Within r²SCAN+rVV10, a neutral Pd monovacancy (V_Pd) (site 3 of 5) in tetragonal NbFePd14 (space group P4/mmm) (32-atom cell) (remark: doubtful) is found to have a total spin moment m_s of the cell of 9.364 μ_B. A neutral In monovacancy (V_In) (site 3 of 6) in trigonal In6N5As (space group P3m1) (36-atom cell) was studied in DFT-PBEsol (remark: doubtful: the moment doesn't fit the electron count, so bands are partly filled on this k-mesh), where its total spin moment m_s of the cell equals 1.379 μ_B and its maximum local spin moment equals 0.322 μ_B.